{"compound": "1T-HfSe2", "space_group": "P-3m1", "method": "r2SCAN+rVV10", "mean electron mass [electron masses]": 0.44}
{"compound": "tetragonal O4 Sb1 Sc1", "space_group": "#141", "method": "PBEsol", "density [g/cm³]": 4.921, "mean distance to the nearest neighbour [Å]": 1.926, "lattice constant a [Å]": 6.844, "lattice constant c [Å]": 6.647, "mean distance from the Sb site to its 4 nearest neighbours [Å]": 1.888}
{"compound": "Al6N5P", "space_group": "P3m1", "method": "PBE", "density of states within about 0.4 eV of the Fermi level [states/eV per atom]": 0.072}
{"compound": "monoclinic K2 Se5 Sn2", "space_group": "#15", "system": "under 1.5 GPa pressure", "method": "r2SCAN", "lattice constant a [Å]": 11.47, "lattice constant b [Å]": 7.957, "lattice constant c [Å]": 11.98, "density [g/cm³]": 4.540, "mean distance to the nearest neighbour [Å]": 2.706, "shortest distance from K to its first shell of neighbours [Å]": 3.220}
{"compound": "BAlNP", "space_group": "R3m", "system": "-1% biaxial strain in the (0001) plane", "method": "PBEsol", "energy relative to the unstrained cell [meV/atom]": 3.284, "mean in-plane stress, positive in tension [GPa]": -4.545}
{"compound": "tetragonal PZT 50/50", "space_group": "#99", "system": "+0.75% uniaxial deformation along [100]", "method": "PBE", "mean electron mass [electron masses]": 0.85}
{"compound": "tetragonal Ba1 N1 O2 Ta1", "space_group": "#123", "method": "PBEsol", "energy of formation [eV per atom]": -2.46}
{"compound": "trigonal B5 In3 Sb8", "space_group": "#156", "method": "LDA", "density of states within about 0.4 eV of the Fermi level [states/eV per atom]": 0.376}
{"compound": "molybdenum ditelluride", "system": "2D sheet", "method": "PBE", "computed smallest direct gap [eV]": 1.056}
{"compound": "tetragonal ordered AlAs0.5Sb0.5", "space_group": "#115", "method": "PBEsol+D3(BJ)+SOC", "hole mass (harmonic mean over directions) [m_e]": 0.182, "shear modulus (Hill average) [GPa]": 33.56, "Young's modulus (Hill average) [GPa]": 86.06, "elastic constant C11 [GPa]": 118.1, "elastic constant C12 [GPa]": 29.30}
{"compound": "Ti4S7Te", "space_group": "Pm", "system": "+2% biaxial strain in the (001) plane", "method": "PBE+D3(BJ)", "lattice constant a [Å]": 5.926, "lattice constant b [Å]": 3.359, "lattice constant c [Å]": 11.92, "density [g/cm³]": 3.804, "mean distance to the nearest neighbour [Å]": 2.432, "shortest distance from Ti to its first shell of neighbours [Å]": 2.352}
{"compound": "Sc2LuAlO6", "space_group": "P-6m2", "method": "PBEsol", "hole mass (harmonic mean over directions) [m_e]": 1.143}
{"compound": "monoclinic La4 O4 S3 Te1", "space_group": "#8", "method": "PBE", "volume [Å³ per atom]": 20.7}
{"compound": "trigonal Hg1 Pb1 S1 Se1", "space_group": "#156", "method": "PBEsol", "computed band gap [eV]": 0.43}
{"compound": "Er4V4In7", "space_group": "I4/mmm", "method": "PBE", "volume [Å³ per atom]": 23.0}
{"compound": "orthorhombic ordered Hf0.75Ti0.25O2", "space_group": "#21", "method": "GLLB-SC", "remark": "doubtful", "mean electron mass [electron masses]": 1.34}
{"compound": "orthorhombic ordered Sn0.5Si0.5O2", "space_group": "#65", "system": "same cell size and shape as SnGeO4", "method": "PBE", "shear modulus (Hill average) [GPa]": 90.25, "Young's modulus (Hill average) [GPa]": 223.0, "Poisson's ratio (Hill average)": 0.236, "longitudinal speed of sound in a polycrystal [km/s]": 7.064, "transverse speed of sound in a polycrystal [km/s]": 4.154}
{"compound": "Co1 P1 S4", "system": "2D sheet", "method": "HSE06", "computed smallest direct gap [eV]": 2.569}
{"compound": "spinel Y2CdS4", "method": "r2SCAN", "remark": "without LO-TO splitting", "top optical phonon [cm⁻¹]": 335}
{"compound": "W", "space_group": "Im-3m", "method": "MACE-MPA-0 (machine-learned potential)", "bulk modulus [GPa]": 368, "observed": "bulk modulus = 311 GPa (bcc, single crystal, 300 K, adiabatic)"}
{"compound": "BC8 carbon", "system": "biaxial ε∥ = +1.2%, (110) plane", "method": "r2SCAN", "hole mass (harmonic mean over directions) [m_e]": 0.450, "energy relative to the unstrained cell [meV/atom]": 5.407, "mean in-plane stress, positive in tension [GPa]": 13.01, "observed": "unstrained C (diamond, Fd-3m): hole mass = 0.75 m_e (Hall effective mass)"}
{"compound": "monoclinic Mg5 O6 Zn1", "space_group": "#12", "method": "PBE", "hole mass (harmonic mean over directions) [m_e]": 1.692}
{"compound": "Ta1 Te4 W1", "system": "2D sheet, under an in-plane biaxial strain of -1%", "method": "revPBE", "density of states within about 0.2 eV of the Fermi level [states/eV per atom]": 0.629}
{"compound": "GeC5", "space_group": "P3m1", "method": "r2SCAN", "mean electron mass [electron masses]": 0.44}
{"compound": "WReSe2Te2", "space_group": "P-6m2", "method": "PBE", "remark": "doubtful: it includes the strain energy of another functional's geometry", "energy of formation [eV per atom]": -0.14}
{"compound": "orthorhombic C1 Ge1 Si2", "space_group": "#31", "method": "PBEsol", "lattice constant a [Å]": 3.378, "lattice constant b [Å]": 7.177, "lattice constant c [Å]": 4.875, "density [g/cm³]": 3.957, "mean distance to the nearest neighbour [Å]": 2.020, "shortest distance from C to its first shell of neighbours [Å]": 1.912}
{"compound": "rhombohedral magnesium metatitanate", "space_group": "#160", "method": "PBE", "lowest optical phonon at the zone centre (negative if imaginary) [cm⁻¹]": -84.26, "mean electronic relative permittivity": 4.940, "long-wavelength refractive index (mean over directions)": 2.223, "birefringence (extraordinary less ordinary index)": -0.174, "observed": "MgTiO3 (geikielite (hexagonal), R-3): refractive index = 2.19 (mean index)"}
{"compound": "orthorhombic ordered TaSi0.5Ge0.5", "space_group": "#47", "method": "WC", "density of states within about 0.2 eV of the Fermi level [states/eV per atom]": 0.447}
{"compound": "tetragonal K1 La1 O6 Ti2", "space_group": "#121", "method": "HSE06", "computed smallest direct gap [eV]": 3.399}
{"compound": "orthorhombic Al1 B5 N6", "space_group": "#38", "system": "under 4.5 GPa pressure", "method": "LDA", "mean electron mass [electron masses]": 0.47}
{"compound": "orthorhombic In4 N1 P1 Sb2", "space_group": "#25", "method": "PET-OMat-S (machine-learned potential)", "shear modulus (Hill average) [GPa]": 19.50, "Young's modulus (Hill average) [GPa]": 52.00, "Poisson's ratio (Hill average)": 0.333, "Vickers hardness (empirical estimate) [GPa]": 2.945, "longitudinal speed of sound in a polycrystal [km/s]": 3.734, "transverse speed of sound in a polycrystal [km/s]": 1.868}
{"compound": "Bi3 Sb1 Se6", "system": "2D sheet, in-plane uniaxial ε = +2%, ⊥ shortest lattice translation, other dimensions kept constant", "method": "rSCAN", "remark": "doubtful", "ionization potential [eV]": 6.02}